low quartz (silica), oxygen monovacancy next to tin substituting for silicon, net magnetization 0 μB (q = +2), 1 μB (q = +1)
functional: HSE
remark: it has rearranged away from the named sites; one charge is never the lowest (negative U); an unsure charge correction; other motions may carry the capture; one vibration describes it poorly; such barriers missed their lab check, and real ones can be far lower
Marcus capture barrier (electron capture at charge +2): 1.09 eV

gaseous Sc(SiMe3)Cl2, name: dichloro(trimethylsilyl)scandium
functional: ωB97M-V//ωB97X-D3(BJ)
Sc 3d share of the extra electron's orbital in the relaxed anion: 63 %
Sc 4s share of the extra electron's orbital in the relaxed anion: 20 %
share of the extra electron's orbital in the relaxed anion that lies outside the free atoms' occupied shells: 17 %
root-mean-square radius of the extra electron's orbital in the relaxed anion: 1.5 Å

non-crystalline TiO2 with 4.1 surface OH groups per square nanometer, reaction O-H* + MoO2Br2 → O-MoOBr2(OH)*, supercell area of 1.46 nm²
functional: HSE06-D3(BJ)//r2SCAN+rVV10
remark: not checked against measurements; one patch of a glass that a learned potential made
reaction energy (from the separated reactants to the adsorbed products): -1.34 eV

low-density amorphous InGaZnO4 (5.24 g/cm³), 9 non-hydroxyl O atoms (those within 4 Å of the defect) at interstitial H (charge +1; as a hydroxyl; nearest metals Zn at 2.4 Å, In at 2.6 Å, Zn at 2.6 Å, Zn at 2.8 Å and In at 2.9 Å)
functional: r²SCAN
remark: not checked against measurements; a learned potential made the glass; without the cell's charged background, about 0.2 eV higher per unit of positive charge
mean initial-state O 1s binding-energy shift (relative to the same atoms without the defect): 0.22 eV